DFT results

Task: estimate the DFT (PBEsol) result for B1 columbium carbide (biaxial ε_∥ = -4.5%, (111) plane).
Answer: density of states N(E) averaged over approximately E_F ± 0.2 eV 0.346 states/eV per atom, mean Fermi speed 8.350 10⁵ m/s, strain-induced change in total energy 91.49 meV/atom and average in-plane stress (tensile positive) -31.67 GPa

Q: What does vdW-DF give for CuNiTe2 (R-3m, rhombohedral)?
A: The density of states N(E) averaged over approximately E_F ± 0.2 eV is 0.753 states/eV per atom and the mean Fermi speed is 5.106 10⁵ m/s.

Q: What does DFT (PBE) give for rock-salt HgS (Fm-3m) (at 2 GPa)?
A: The density of states N(E) averaged over approximately E_F ± 0.2 eV is 0.433 states/eV per atom and the mean Fermi speed is 5.253 10⁵ m/s.

Task: estimate the DFT (PBE) result for HfTiGeSi3 (C2) (+2.4% biaxial strain in the (001) plane, other dimensions held).
Answer: density of states N(E) averaged over approximately E_F ± 0.2 eV 0.358 states/eV per atom and average in-plane stress (tensile positive) 6.367 GPa

Q: What does DFT (PBEsol) give for ordered Zr0.5Ti0.5GeSi (C2, monoclinic)?
A: The density of states N(E) averaged over approximately E_F ± 0.2 eV is 0.355 states/eV per atom.

Task: estimate the DFT (PBE) result for ordered ZrSi1.5Ge1.5C (R3m, rhombohedral).
Answer: density of states N(E) averaged over approximately E_F ± 0.2 eV 0.621 states/eV per atom

Q: What does MS2 give for ordered Cd0.1Zn0.9 (Amm2, orthorhombic) (remark: doubtful: the k-mesh, or the interpolation on it, may be too coarse)?
A: The density of states N(E) averaged over approximately E_F ± 0.2 eV is 0.240 states/eV per atom.

Task: estimate the DFT (PBE) result for rock-salt SiC (Fm-3m) (+3% biaxial strain in the (001) plane).
Answer: density of states N(E) averaged over approximately E_F ± 0.2 eV 0.152 states/eV per atom, mean Fermi speed 5.346 10⁵ m/s, strain-induced change in total energy 17.55 meV/atom and average in-plane stress (tensile positive) 10.40 GPa